DFT results

Crystal  Symmetry  Theory  Result
Al5 Ba1 Sn1 Sr4  P-6m2, #187  DFT (r2SCAN)  absorption cross section per unit volume of a small sphere in water from 400 to 700 nm 17 μm²/μm³; absorption cross section per unit volume of a small sphere in water from 700 to 1350 nm 5.3 μm²/μm³
Sc2 Te4 Y1  C2/m, #12  r²SCAN+rVV10  PDOS(EF) of yttrium 4d orbitals per eV per atom of Y 0.90; PDOS(EF) of scandium 3d orbitals per eV per atom of Sc 1.11; PDOS(EF) of tellurium 5s orbitals per eV per atom of Te 0.003; PDOS(EF) of tellurium 5p orbitals per eV per atom of Te 0.063